MgZr6Al (P4/mmm) | AM05 | density of states within about 0.4 eV of the Fermi level: 0.970 states/eV per atom
MoGeSi (P4/nmm), neutral silicon vacancy, periodic cell with 24 atoms | r2SCAN | density of states within about 0.4 eV of the Fermi level: 0.311 states/eV per atom
LaCoIn5 (P4/mmm), neutral antisite indium on the cobalt sublattice, periodic cell with 28 atoms | LDA | density of states within about 0.4 eV of the Fermi level: 0.481 states/eV per atom
YFe4Ni8 (C2/m), neutral Fe-on-Ni antisite (14-fold site), 26-atom cell | r2SCAN+rVV10 | density of states within about 0.4 eV of the Fermi level: 0.757 states/eV per atom | spin polarisation near the Fermi level: -56.40 % | net spin moment of the cell: 34.8 μB | largest spin moment on one atom: 3.086 μB
copper germanium telluride (Imm2) | r2SCAN | density of states within about 0.4 eV of the Fermi level: 0.199 states/eV per atom
Fe5AgGe2 (R3m), close dopant pair | MGGAC | density of states within about 0.4 eV of the Fermi level: 0.623 states/eV per atom | spin polarisation near the Fermi level: -52.85 % | net spin moment of the cell: 27.11 μB | largest spin moment on one atom: 2.884 μB
Mo3CAs (Cmcm) | LDA | density of states within about 0.4 eV of the Fermi level: 0.728 states/eV per atom
D03 Fe3Ga (Fm-3m), As substituting for Fe (next to 4 Fe and 4 Ga), 1 in 24 | optPBE-vdW | density of states within about 0.4 eV of the Fermi level: 0.912 states/eV per atom | spin polarisation near the Fermi level: -37.48 % | largest spin moment on one atom: 2.402 μB
Sr2Cu4GaSn3 (P-4m2) | HISS | density of states within about 0.4 eV of the Fermi level: 0.352 states/eV per atom
Ti6BP2 (P-62m), neutral P vacancy, 27-atom cell | TM | density of states within about 0.4 eV of the Fermi level: 0.643 states/eV per atom
Hf2TiRh2NiAl3 (Amm2) | r2SCAN+SOC | density of states within about 0.4 eV of the Fermi level: 0.454 states/eV per atom
La3Pd (Cmcm) | HSE12 | density of states within about 0.4 eV of the Fermi level: 1.002 states/eV per atom
Ti3Mo3PtAl (R3), cadmium dopant on an aluminum site, 1 in every 4 substituted | r2SCAN+SOC | density of states within about 0.4 eV of the Fermi level: 0.846 states/eV per atom
CaCuGa2Si (C2) | r2SCAN | density of states within about 0.4 eV of the Fermi level: 0.196 states/eV per atom
L12 ZrRh3 | r2SCAN | density of states within about 0.4 eV of the Fermi level: 0.860 states/eV per atom
Sc3Pd2Al4 (P-6) | PBEsol | density of states within about 0.4 eV of the Fermi level: 0.444 states/eV per atom
AlB2-type magnesium diboride, zirconium dopant on a magnesium site, Zr doping level: 12.5% | LDA | density of states within about 0.4 eV of the Fermi level: 0.212 states/eV per atom
Y4Co3Zn (Pmm2), neutral Zn-on-Co antisite (site 2 of 3), 32-atom cell | PBEsol (remark: doubtful: it relaxed to a cell whose proportions differ from the given one's by over 8%) | density of states within about 0.4 eV of the Fermi level: 1.039 states/eV per atom | spin polarisation near the Fermi level: -15.71 % | net spin moment of the cell: 3.571 μB | largest spin moment on one atom: 0.650 μB
PtAl4Si (P4/mmm), neutral silicon vacancy, periodic cell with 24 atoms | r2SCAN+rVV10 | density of states within about 0.4 eV of the Fermi level: 0.277 states/eV per atom
Nb5Se4 (I4/m), lithium dopant on a niobium site (7-fold site), 1 in every 15 substituted | PBEsol | density of states within about 0.4 eV of the Fermi level: 0.459 states/eV per atom
CdI2-type hafnium(IV) telluride, gadolinium dopant on a hafnium site, 1 in every 9 substituted | TASK | density of states within about 0.4 eV of the Fermi level: 0.174 states/eV per atom | spin polarisation near the Fermi level: -0.18 % | net spin moment of the cell: 6.957 μB | largest spin moment on one atom: 6.792 μB
RhPd3Te6 (R3) | HSE06 (remark: doubtful) | density of states within about 0.4 eV of the Fermi level: 0.404 states/eV per atom
Hf3Ta2Ge3 (P63/mcm), tin dopant on a germanium site, 1 in every 12 substituted | r2SCAN | density of states within about 0.4 eV of the Fermi level: 0.500 states/eV per atom
Mg6In2Ga (P-62m), Zn substituting for In, 1 in 6 | PBEsol (remark: doubtful) | density of states within about 0.4 eV of the Fermi level: 0.322 states/eV per atom
Ba2Au4In3Sb (C222) | r2SCAN+rVV10 | density of states within about 0.4 eV of the Fermi level: 0.504 states/eV per atom
TaW2MoGe8 (Pm), neutral germanium vacancy (site 5 of 8), periodic cell with 24 atoms | v2-sregTM | density of states within about 0.4 eV of the Fermi level: 0.353 states/eV per atom
ordered BaIn3.5Al0.5 (P-4m2), neutral barium vacancy, periodic cell with 30 atoms | r2SCAN | density of states within about 0.4 eV of the Fermi level: 0.295 states/eV per atom
V3Co2Ga2 (R-3m), tantalum dopant on a vanadium site (next to 4 Co, 6 Ga and 4 V), 1 in every 12 substituted | BEEF-vdW | density of states within about 0.4 eV of the Fermi level: 0.944 states/eV per atom | spin polarisation near the Fermi level: 18.11 % | net spin moment of the cell: 8.859 μB | largest spin moment on one atom: 0.783 μB
cobalt distannide (I4/mcm), antimony dopant on a tin site, Sb doping level: 6.25% | PBEsol | density of states within about 0.4 eV of the Fermi level: 0.537 states/eV per atom
Al2MoW4 (R-3m) | r2SCAN+D3(BJ) | density of states within about 0.4 eV of the Fermi level: 0.668 states/eV per atom | energy of mixing from Al2W5 and Al2Mo5 in the R-3m structure: -26.80 meV/atom
ordered Mg0.625Zn0.375 (P63/mcm) | TM | density of states within about 0.4 eV of the Fermi level: 0.356 states/eV per atom
Ag5Al7 (Pm) | HSE06 | density of states within about 0.4 eV of the Fermi level: 0.247 states/eV per atom